DFT results

Mg3NTe2 (space group P-3m1) | r2SCAN+rVV10 | calculated bandgap energy 0.00 eV
Nb2CoPd5 (space group P-4m2, #115) | r2SCAN meta-GGA | calculated bandgap energy 0.00 eV
MgMnF6 (space group R-3, #148) | r2SCAN meta-GGA | calculated bandgap energy 3.29 eV
NaBiO2 (space group C2/c, #15) | HSE06 hybrid DFT | calculated bandgap energy 1.97 eV
Sc2O2(SeO3) (space group P21/c) | HSE06 hybrid DFT | calculated bandgap energy 5.83 eV
InAs | r2SCAN meta-GGA | calculated bandgap energy 0.05 eV [expt.: band gap = 0.35 eV (zincblende, 298 K, direct)]
Be4Ni3Al5O16 (space group P1, #1) | HSE06 hybrid DFT | calculated bandgap energy 2.33 eV
SbO2 (space group Cc, #9) | G0W0 with spin-orbit coupling | calculated bandgap energy 4.08 eV [expt.: SbO2 (phase not stated): optical gap = 2.95 eV (UV spectroscopy)]
Ti2RhCu2Ge2Si2 (space group P212121, #19) | r2SCAN meta-GGA | calculated bandgap energy 0.00 eV
LiBaCl3 (space group Pnma, #62) | r2SCAN0 | calculated bandgap energy 8.18 eV
Sr2V2O5 (space group Ama2, #40) | r2SCAN+U | calculated bandgap energy 0.29 eV
BaIrAl (space group P4/nmm) | r2SCAN meta-GGA | calculated bandgap energy 0.00 eV
Cs2Zn3Sn2 (space group R-3m, #166) | HSE06 hybrid DFT | calculated bandgap energy 1.32 eV
Ta27Os16C26 (space group P-3), no spin | r2SCAN meta-GGA | calculated bandgap energy 0.00 eV
HfTiMn4 (space group R3m) | r2SCAN meta-GGA | calculated bandgap energy 0.00 eV
NiAl6 (space group I4/mmm, #139), nonmagnetic calculation | r2SCAN meta-GGA | calculated bandgap energy 0.00 eV
Cu4OI2 (space group Ccce, #68) | r2SCAN+rVV10 | calculated bandgap energy 0.82 eV
Sc2Mn3Co (space group P63/mmc), no spin | r2SCAN meta-GGA | calculated bandgap energy 0.00 eV
Mn2Ga (space group I4/mmm, #139) | r2SCAN meta-GGA | calculated bandgap energy 0.00 eV [expt.: Mn2Ga (tetragonal DO22, I4/mmm): band gap = 0 eV (a metal, no gap)]
Sr2SbF (space group R-3m, #166) | r2SCAN meta-GGA | calculated bandgap energy 1.58 eV
Zn3GaN3 (space group Cmc21, #36) | r2SCAN meta-GGA | calculated bandgap energy 0.19 eV
CaCd2Cl6 (space group C2/m, #12) | HSE06 hybrid DFT | calculated bandgap energy 5.24 eV
Bi2ZnTiO6 (space group P3, #143) | r2SCAN+D4 | calculated bandgap energy 3.08 eV
Mg3B2Te6 (space group R-3c, #167) | r2SCAN meta-GGA | calculated bandgap energy 1.15 eV